PBEsol predicts that monoclinic BaSrLa2Se6 (Cm) (remark: doubtful) has an electron effective mass of 0.83 m_0. LC-ωPBE predicts that orthorhombic PbHgS2 (Pmn21) (pressurized to 1 GPa) has a calculated min. direct gap of 5.540 eV. HISS+SOC gives tetragonal PbHg2ZnTe4 (P-4m2) a volume per atom of 36 Å^3/atom. HSE06 gives orthorhombic AlNbO4 (Pnc2) (+2.4% uniaxial deformation along [100], cell otherwise fixed) a mean nearest-neighbour distance of 1.904 Å, a minimum first-shell distance around Al of 1.873 Å and a longest Al bond length in the first coordination shell of 1.993 Å. HSE06 gives hexagonal LaCu2Si3 (P6/mmm) (remark: without LO-TO splitting) a highest phonon wavenumber at q = 0 (without LO–TO splitting) of 337 cm⁻¹. BEEF-vdW gives L21 ZrPd2Sn a calculated VBM–CBM gap of 0.0 eV. PBEsol predicts that trigonal Li2BaSrAs2 (P-3m1) has a B0 of 41 GPa. PBEsol gives trigonal HgSe (P3221) a lowest ω_opt(Γ) (< 0 if imaginary) of 26.44 cm⁻¹. B1WC predicts that monoclinic Sc2In3GaN6 (C2/m) has a calculated VBM–CBM gap of 2.4 eV. PET-OMat-S (machine-learned potential) predicts that Ni2Si3 (P63/mmc) (remark: without LO-TO splitting) has a highest phonon wavenumber at q = 0 (without LO–TO splitting) of 368 cm⁻¹. MN15 predicts that rhombohedral BeZn4SSe4 (R3m) has a calculated VBM–CBM gap of 4.1 eV. PBEsol gives orthorhombic CsMgZn3As3 (Pmm2) a ΔEf of -0.4 eV per atom.